Calculated properties

| compound | symmetry | system | functional | remark | result |
|---|---|---|---|---|---|
| bare β-Si3N4(10-10) | - | C atom (bonded to 3 H and O) of intact adsorbed MeOH, coverage 0.76 per nm² | r2SCAN ΔSCF on r2SCAN+rVV10 geometries | its lab check passed, but had no case like this; less sure, as electrons probably drifted into a level that the hole pulls down | C 1s core-level binding energy (CLBE, from the surface's pre-adsorption vacuum level, aligned to one measured peak) 293.94 eV |
| cubic gallium(III) antimonide | F-43m | oxygen on the antimony sublattice at the Ga-core 90° Shockley partial dislocation, Burgers vector 1/6⟨112⟩, line along ⟨110⟩, glide plane (111), core structure: glide set, with the double-period reconstruction, one defect per 17.3 Å of line | HSE06 on r2SCAN geometries | not checked against measurements; includes the potential of a charged line, which depends on the cell; an electronic state is unsure | charge transition level ε(+1/-1) at the dislocation core, relative to the bulk VBM 0.46 eV |
| H-decorated O vacancy near the interface of amorphous SiO2 on amorphous InGaZnO4 | - | distance from interface 2 into the amorphous SiO2: 5.6 Å | TASK | one site in one model; a metastable level in HSE06; the passivant doesn't stay bonded at the defect; its depth differs with its charge; the same calculation in HSE06 missed its lab check | E_t − E_v (+3/+2), a-InGaZnO4 1.32 eV; E_t − E_v (+2/+1), a-InGaZnO4 0.21 eV |
| the reaction Ir(EtCp)(CO)2* → Ir(cyclo[C(CHCH3)CHCHCHCH])(CO)2* + H* on Ir(111) precovered with 5.6 NH per nm² | - | 1.61 nm² cell | optB88-vdW//rev-vdW-DF2 | the same calculation in rev-vdW-DF2 missed its lab check on clean surfaces' barriers; the layer rearranges into a higher form than its reference, and a lower one may exist; an adsorbate's ring lies on the surface, and has nearly left its metal; the layer has a lower arrangement that the search missed; the search may have missed a lower arrangement of the layer | activation barrier relative to the adsorbed reactant 0.74 eV |